Simulation summary

orthorhombic ordered SnSe₀.₅Te₀.₅ [#31] by r²SCAN+rVV10 → volume 29.8 Å³ per atom